Computed values

[DFT (PBE)] HgZnSe2 (R3m): unit cell dimension a = 4.229 angstrom, c lattice constant = 20.89 angstrom, ρ = 6.526 g/cc, nearest-neighbor distance averaged over all atoms = 2.541 angstrom, mean nearest-neighbour (NN) distance of mercury for a coordination number of 4 = 2.672 angstrom
[PBEsol+D3(BJ)] (0 0 1)-oriented tetragonal LiBeAs surface (P4/nmm), 6.1 Å thick film: EA = 1.99 eV
[DFT (PBEsol)] (0 1 0)-oriented monoclinic ordered Ga0.4Al0.6P surface (Cm), 7.7 Å thick film: VBM depth below vacuum = 5.61 eV
[HSE06 hybrid DFT] (10-10)-oriented hexagonal Na3Bi surface (P63/mmc), 4.7 Å thick film: EA = 2.41 eV
[DFT-LDA] (11-20)-oriented rhombohedral Mg2Sn2As3 surface (R3m), 8.1 Å thick film (remark: doubtful: it includes the strain energy of another functional's geometry): surface energy = 0.64 J/m^2
[GW (G0W0@PBEsol)] B1 LiF: calculated band gap = 13.58 eV [experimental value: band gap = 13.7 eV (single crystal, optical absorption)]
[DFT (PBE)] trigonal MgZn2O3 (P3m1), zinc-site copper (site 3 of 4), with 25% copper (remark: doubtful): c lattice constant = 15.69 angstrom
[DFT-LDA] (1 1 0)-oriented chalcopyrite CuGaSe2 surface (I-42d), 7.9 Å thick film (remark: doubtful: it includes the strain energy of another functional's geometry): surface energy = 0.58 J/m^2